gas-phase reaction CH3NCO → CH3N + CO
functional: a collision-limit estimate on ωB97M-V//PBE0-D3(BJ) with Lindemann falloff
remark: not checked against measurements; the products need a change of spin
log10(k_max / s⁻¹) at 300 °C in 100 Pa N₂, with k_max an upper bound on the rate constant: -12.1

decomposition of adsorbed CH₃C(C)C(CC)CHCHCC to adsorbed CH₃C(C)C(C)CHCHCC and adsorbed atomic carbon on the Ru(0001) surface
functional: optB88-vdW//rev-vdW-DF2
remark: not checked against measurements
reaction energy with each species adsorbed separately: -0.60 eV

reaction MoCp(CO)2(NO)* + O* → MoCp(CO)(NO)* + CO2* on Mo(321)
functional: RPBE//rev-vdW-DF2
remark: this method puts whole depositions too far uphill
reaction energy with each species adsorbed separately: 0.91 eV

near-interface V_S, amorphous Al₂O₃ on 1L MoS₂, 1.5 Å into the monolayer MoS2 from interface 1, total charge 0, reaction: the S vacancy + H2 → 2 H on its cations
functional: HSE06+D3(BJ)
remark: one path at one site in one model; a lower spin state wasn't relaxed; not checked against measurements
transition-state energy relative to the isolated neutral site and gas-phase H₂: 0.51 eV

CH4 adsorbed on Cu(111)
functional: detailed balance with unit sticking on optB88-vdW//rev-vdW-DF2
remark: the same calculation in rev-vdW-DF2 missed its lab check on binding energies
log10 k_des(200 °C) in s⁻¹: 11.1
log10 k_des(300 °C) in s⁻¹: 11.2
log10 k_des(400 °C) in s⁻¹: 11.2

formation of HCOO* and H* from HCOOH* on the Rh(111) slab with Cp preadsorbed at a surface density of 1.9 nm⁻², in-plane cell area 1.57 nm²
functional: RPBE//rev-vdW-DF2
remark: any barrier to entering the layer is left out
ETS relative to the gas-phase reactant: 0.35 eV

originally bare TiN(100) in which 1.4 N per nm² were replaced by 3 Cl apiece, removal of one surface atom as TiCl(g), surface area of 0.71 nm² per cell
functional: RPBE//r2SCAN+rVV10
remark: not checked against measurements; an upper bound
ΔE_removal at the most favorable site found, with any ligands drawn from the surface: 6.39 eV

Cl substituting for Si at the coincidence interface of tetragonal MoSi2(110) with Ta-terminated WC-type TaN(0001), one solute atom per 0.71 nm², matched at 4:9 surface cells, rotated by 0.1°, TaN strained by 2.8% and 2.5%
functional: DFT-PBEsol
remark: not checked against measurements; an idealized interface, with no sites tried inside the TaN
ΔE_seg for the lowest-energy segregation site, bulk MoSi₂ substitutional reference (negative = attractive): -1.20 eV

amorphous SiO2 with 4.1 Si-CH3 per nm², etch step (*O)3Si(CH3) + HCl(g) → (*O)3SiCl + CH4(g) (HCl replacing CH3), at the Si that starts bonded to O at 1.62, O at 1.64, O at 1.67 and C at 1.85 Å, whose 1.85 Å bond breaks, 1.45 nm² cell
functional: r2SCAN+rVV10
remark: may include the release of crowding strain; one patch of a glass that a learned potential made; one site of one small amorphous model
ZPVE term in ΔEr (sep. reactants → sep. products): 0.07 eV

low-density amorphous InGaZnO₄ (4.75 g/cm³), O atom (bonded to 1 Ga and 2 Zn; 3.80 Å from the defect) at an O vacancy holding two H (charge +2; as one H on metal and a hydroxyl; the missing O was bonded to 2 In and 1 Ga; nearest metals Ga at 1.7 Å, In at 2.0 Å, In at 2.4 Å, Ga at 3.3 Å and Zn at 3.8 Å)
functional: DFT (r2SCAN)
remark: not checked against measurements; a learned potential made the glass; without the cell's charged background, about 0.2 eV higher per unit of positive charge; with the core hole its sign may differ
initial-state ΔBE(O 1s) vs. the O mean in the defect-free film: -0.22 eV
O 1s binding energy shift in the initial-state approximation, relative to the same atom without the defect: 0.34 eV

CuAu-I ordered InGaAs₂ in P4̄m2, Va(As)–Hᵢ, In/Ga ordered on alternating (001) planes (real alloy mostly random), charge state 0, Cs symmetry
functional: HSE06 at r2SCAN's lattice
remark: the structure may be metastable in r2SCAN
length of the H–Ga bond at the defect center in a supercell of 64 lattice sites with single-k-point sampling: 1.573 angstrom

gaseous RuCpCl(CO)2, name: dicarbonylchloro(cyclopentadienyl)ruthenium
functional: ωB97M-V//ωB97X-D3(BJ)
ruthenium 4d content of the orbital vacated by vertical electron removal: 48 %
chlorine 3p content of the orbital vacated by vertical electron removal: 32 %
carbon 2p content of the orbital vacated by vertical electron removal: 15 %
root-mean-square orbital radius r_rms of the electron removed by vertical ionization: 1.8 angstrom